rocksalt silicon carbide (space group Fm-3m), +2.4% axial strain in the [111] direction / GGA-PBEsol / minimum optical phonon frequency ω_min at the Γ point (imaginary modes negative): 401.6 cm⁻¹
fluorite-type cobalt disilicide (space group Fm-3m), ε_biax = -1.5% in the (111) plane / r²SCAN / minimum optical phonon frequency ω_min at the Γ point (imaginary modes negative): 343.3 cm⁻¹
TaBe2 (space group Fd-3m), 12 GPa / GGA-PBE / minimum optical phonon frequency ω_min at the Γ point (imaginary modes negative): 185.3 cm⁻¹
W2Mo3 (space group Fmmm) / EAM (force field) / minimum optical phonon frequency ω_min at the Γ point (imaginary modes negative): 85.65 cm⁻¹
Ga3TeSe2 (space group Cm) / MACE-MPA-0+D3(BJ) (machine-learned potential) / minimum optical phonon frequency ω_min at the Γ point (imaginary modes negative): 49.09 cm⁻¹
TiPbSr2O6 (space group P4/mmm) / MACE-MPA-0 (machine-learned potential) / minimum optical phonon frequency ω_min at the Γ point (imaginary modes negative): -236.4 cm⁻¹
Al2AgCo (space group P3m1) / MACE-MPA-0 (machine-learned potential) / minimum optical phonon frequency ω_min at the Γ point (imaginary modes negative): 25.80 cm⁻¹
cubic strontium titanate (space group Pm-3m), -1% axial strain in the [001] direction / LDA / minimum optical phonon frequency ω_min at the Γ point (imaginary modes negative): -59.62 cm⁻¹ / average high-frequency dielectric constant: 6.313; vs measured: unstrained SrTiO3 (perovskite, Pm-3m): electronic permittivity = 5.2